compound  space group  system  theory  result
copper (Cu)  No. 225  ordered alloy formed by replacing 1 out of every 16 Cu atoms with Ga, charge-neutral Cu15Ga supercell (Im-3m)  RPBE  average cell edge a reduced to the host unit cell 3.692 angstrom
wolfram (W)  No. 229  ordered alloy formed by replacing 1 out of every 16 W atoms with Ge, W15Ge cell in Pm-3m, no net charge  RPBE  average cell edge a reduced to the host unit cell 3.190 angstrom
elemental ruthenium (Ru)  No. 194  ordered alloy formed by replacing 1 out of every 16 Ru atoms with Zn, charge-neutral Ru15Zn cell with P-6m2 symmetry  r2SCAN meta-GGA  average cell edge a reduced to the host unit cell 2.705 angstrom; mean cell parameter c, normalised to the host cell 4.267 angstrom
molybdenum (Mo)  No. 229  ordered alloy formed by replacing 1 out of every 16 Mo atoms with Ru, Mo15Ru cell in Pm-3m, no net charge  DFT (PBEsol)  average cell edge a reduced to the host unit cell 3.123 angstrom
titanium(III) nitride (TiN)  No. 225  ordered alloy formed by replacing 1 out of every 8 N atoms with C, neutral Ti8N7C cell of symmetry Fm-3m  r2SCAN meta-GGA  average cell edge a reduced to the host unit cell 4.243 angstrom
germanium (Ge)  No. 227  ordered alloy formed by replacing 1 out of every 16 Ge atoms with Se, charge-neutral Ge15Se cell with F-43m symmetry  RPBE  average cell edge a reduced to the host unit cell 5.887 angstrom